First-principles data

formula  case  theory  remark  result
wurtzite GaN with B on 4.17% of the cation sites  (0001) film at +1% biaxial strain, one quasi-random Ga46B2N48 cell  r2SCAN+rVV10  -  mean Z* of Ga normal to the c axis 2.64 e; mean transverse (Born) effective charge Z*$_T$ of Ga for displacement and polarization along c 2.77 e; mean Z* of B normal to the c axis 2.42 e; mean transverse (Born) effective charge Z*$_T$ of B for displacement and polarization along c 2.38 e; mean Z* of N normal to the c axis -2.63 e; mean transverse (Born) effective charge Z*$_T$ of N for displacement and polarization along c -2.75 e
wurtzite-type GaN with lithium substituted on 12.5% and phosphorus on 12.5% of the cation sites  stress-free, Ga$_{36}$Li$_6$P$_6$N$_{48}$ SQS supercell, one configuration  r2SCAN+rVV10  -  mean Z* of Ga normal to the c axis 2.67 e; mean transverse (Born) effective charge Z*$_T$ of Ga for displacement and polarization along c 2.76 e; mean Z* of P normal to the c axis 3.31 e; mean transverse (Born) effective charge Z*$_T$ of P for displacement and polarization along c 3.36 e; mean Z* of Li normal to the c axis 0.99 e; mean transverse (Born) effective charge Z*$_T$ of Li for displacement and polarization along c 1.09 e
tetragonal (P42/nmc) ZrO2 with Ga on 6.25% of the cation sites and compensating vacancies on 1.56% of the O sites  clamped to the polar phase's (001) plane at +1% biaxial strain, in its own lowest orientation, one quasi-random Zr30Ga2O63 cell  r2SCAN+rVV10  the tetragonal cell is distorted, and is tetragonal only on average  average Z*$_{Born}$(Ga) 3.33 e; average Z*$_{Born}$(Zr) 5.33 e; average Z*$_{Born}$(O) -2.64 e
wurtzite-type GaN with zinc substituted on 16.7% and zirconium on 16.7% of the cation sites  (0001)-oriented film at 0% biaxial strain, single Ga$_{32}$Zn$_8$Zr$_8$N$_{48}$ special quasirandom structure  r2SCAN+rVV10  -  mean Z* of Ga normal to the c axis 2.72 e; mean transverse (Born) effective charge Z*$_T$ of Ga for displacement and polarization along c 2.83 e; mean Z* of Zn normal to the c axis 1.92 e; mean transverse (Born) effective charge Z*$_T$ of Zn for displacement and polarization along c 2.04 e; mean Z* of Zr normal to the c axis 3.92 e; mean transverse (Born) effective charge Z*$_T$ of Zr for displacement and polarization along c 4.38 e
Ga-substituted m-phase Hf$_{0.5}$Zr$_{0.5}$O$_2$ (P21/c) with a Ga cation fraction of 12.5% and a compensating O-vacancy fraction of 3.12%  coherent with the (111) plane of the polar phase at 0% biaxial strain, in its own most stable orientation, one SQS supercell (Hf$_{14}$Zr$_{14}$Ga$_4$O$_{62}$)  r2SCAN+rVV10  the monoclinic phase is strongly distorted  average Z*$_{Born}$(Ga) 3.47 e; average Z*$_{Born}$(Hf) 5.14 e; average Z*$_{Born}$(Zr) 5.21 e; average Z*$_{Born}$(O) -2.56 e
wurtzite GaN with Sc on 25% of the cation sites  (0001) film at -2% biaxial strain, one quasi-random Ga36Sc12N48 cell  r2SCAN+rVV10  -  mean Z* of Ga normal to the c axis 2.66 e; mean transverse (Born) effective charge Z*$_T$ of Ga for displacement and polarization along c 2.78 e; mean Z* of Sc normal to the c axis 3.05 e; mean transverse (Born) effective charge Z*$_T$ of Sc for displacement and polarization along c 3.22 e; mean Z* of N normal to the c axis -2.76 e; mean transverse (Born) effective charge Z*$_T$ of N for displacement and polarization along c -2.89 e
w-GaN:Sc with Sc at 16.7% of cation sites  (0001)-oriented film at -1% biaxial strain, single Ga$_{40}$Sc$_8$N$_{48}$ special quasirandom structure  r2SCAN+rVV10  -  mean Z* of Ga normal to the c axis 2.65 e; mean transverse (Born) effective charge Z*$_T$ of Ga for displacement and polarization along c 2.78 e; mean Z* of Sc normal to the c axis 3.03 e; mean transverse (Born) effective charge Z*$_T$ of Sc for displacement and polarization along c 3.24 e; mean Z* of N normal to the c axis -2.72 e; mean transverse (Born) effective charge Z*$_T$ of N for displacement and polarization along c -2.85 e
wurtzite Ga0.75Sc0.25N with B on 12.5% of the cation sites  stress-free, one quasi-random Ga30Sc12B6N48 cell  r2SCAN+rVV10  -  mean Z* of Ga normal to the c axis 2.70 e; mean transverse (Born) effective charge Z*$_T$ of Ga for displacement and polarization along c 2.79 e; mean Z* of B normal to the c axis 2.27 e; mean transverse (Born) effective charge Z*$_T$ of B for displacement and polarization along c 2.69 e; mean Z* of Sc normal to the c axis 3.17 e; mean transverse (Born) effective charge Z*$_T$ of Sc for displacement and polarization along c 3.43 e
wurtzite-type GaN with lithium substituted on 4.17% and hafnium on 8.33% of the cation sites  stress-free, Ga$_{42}$Hf$_4$Li$_2$N$_{48}$ SQS supercell, one configuration  r2SCAN+rVV10  -  mean Z* of Ga normal to the c axis 2.66 e; mean transverse (Born) effective charge Z*$_T$ of Ga for displacement and polarization along c 2.79 e; mean Z* of Hf normal to the c axis 3.52 e; mean transverse (Born) effective charge Z*$_T$ of Hf for displacement and polarization along c 3.98 e; mean Z* of Li normal to the c axis 0.94 e; mean transverse (Born) effective charge Z*$_T$ of Li for displacement and polarization along c 1.00 e
monoclinic (P21/c) ZrO$_2$ where Ga and Sc occupy 3.12% and 3.12% of the cation sites and compensating vacancies occupy 1.56% of the O sites  stress-free, Zr$_{30}$GaScO$_{63}$ SQS supercell, one configuration  r2SCAN+rVV10  -  average Z*$_{Born}$(Ga) 3.50 e; average Z*$_{Born}$(Zr) 5.27 e; average Z*$_{Born}$(Sc) 3.99 e; average Z*$_{Born}$(O) -2.63 e
w-GaN:Sc with Sc at 33.3% of cation sites  (0001)-oriented film at -3% biaxial strain, single Ga$_{32}$Sc$_{16}$N$_{48}$ special quasirandom structure  r2SCAN+rVV10  -  mean Z* of Ga normal to the c axis 2.67 e; mean transverse (Born) effective charge Z*$_T$ of Ga for displacement and polarization along c 2.80 e; mean Z* of Sc normal to the c axis 3.08 e; mean transverse (Born) effective charge Z*$_T$ of Sc for displacement and polarization along c 3.18 e; mean Z* of N normal to the c axis -2.81 e; mean transverse (Born) effective charge Z*$_T$ of N for displacement and polarization along c -2.92 e
wurtzite-type GaN with zinc substituted on 8.33% and germanium on 8.33% of the cation sites  stress-free, Ga$_{40}$Zn$_4$Ge$_4$N$_{48}$ SQS supercell, one configuration  r2SCAN+rVV10  -  mean Z* of Ga normal to the c axis 2.65 e; mean transverse (Born) effective charge Z*$_T$ of Ga for displacement and polarization along c 2.78 e; mean Z* of Zn normal to the c axis 1.88 e; mean transverse (Born) effective charge Z*$_T$ of Zn for displacement and polarization along c 2.04 e; mean Z* of Ge normal to the c axis 3.11 e; mean transverse (Born) effective charge Z*$_T$ of Ge for displacement and polarization along c 3.22 e
polar orthorhombic (Pca21) Hf0.5Zr0.5O2 with Ga on 6.25% of the cation sites and compensating vacancies on 1.56% of the O sites  (111) film at -1% biaxial strain, one quasi-random Hf15Zr15Ga2O63 cell  r2SCAN+rVV10  -  average Z*$_{Born}$(Ga) 3.49 e; average Z*$_{Born}$(Hf) 5.21 e; average Z*$_{Born}$(Zr) 5.30 e; average Z*$_{Born}$(O) -2.61 e
w-GaN:Sb with Sb at 25% of cation sites  stress-free, Ga$_{36}$Sb$_{12}$N$_{48}$ SQS supercell, one configuration  r2SCAN+rVV10  -  mean Z* of Ga normal to the c axis 2.85 e; mean transverse (Born) effective charge Z*$_T$ of Ga for displacement and polarization along c 2.96 e; mean Z* of Sb normal to the c axis 3.18 e; mean transverse (Born) effective charge Z*$_T$ of Sb for displacement and polarization along c 3.36 e; mean Z* of N normal to the c axis -2.93 e; mean transverse (Born) effective charge Z*$_T$ of N for displacement and polarization along c -3.06 e
wurtzite-type GaN with calcium substituted on 16.7% and germanium on 16.7% of the cation sites  stress-free, Ga$_{32}$Ca$_8$Ge$_8$N$_{48}$ SQS supercell, one configuration  r2SCAN+rVV10  -  mean Z* of Ga normal to the c axis 2.69 e; mean transverse (Born) effective charge Z*$_T$ of Ga for displacement and polarization along c 2.77 e; mean Z* of Ca normal to the c axis 2.18 e; mean transverse (Born) effective charge Z*$_T$ of Ca for displacement and polarization along c 2.27 e; mean Z* of Ge normal to the c axis 3.12 e; mean transverse (Born) effective charge Z*$_T$ of Ge for displacement and polarization along c 3.21 e
Ga+Ta co-substituted Hf$_{0.5}$Zr$_{0.5}$O$_2$ with the tetragonal P42/nmc structure (cation-site fractions: 3.12% Ga, 3.12% Ta)  stress-free, Hf$_{15}$Zr$_{15}$GaTaO$_{64}$ SQS supercell, one configuration  r2SCAN+rVV10  -  average Z*$_{Born}$(Ga) 3.32 e; average Z*$_{Born}$(Hf) 5.30 e; average Z*$_{Born}$(Zr) 5.39 e; average Z*$_{Born}$(Ta) 6.28 e; average Z*$_{Born}$(O) -2.65 e